Na8Ba3SrMg4(PO4)8 (P-3, No. 147), Na self-interstitial (Na_i) / DFT (PBEsol) / binding energy of one added Na atom -3.22 eV / voltage for one added Na atom -3.22 V / volume that one added Na atom takes up 39.1 Å³ / change of the cell's net moment with one Na atom added 0.00 μB / voltage at which the first Na enters -3.22 V
Na2CaAl2SiO4(PO4)2 (Ibca, No. 73), Na self-interstitial (Na_i) / DFT (r2SCAN) / binding energy of one added Na atom -4.66 eV / volume that one added Na atom takes up 15.9 Å³ / voltage for one added Na atom -4.66 V / change of the cell's net moment with one Na atom added 0.00 μB / voltage at which the first Na enters -4.66 V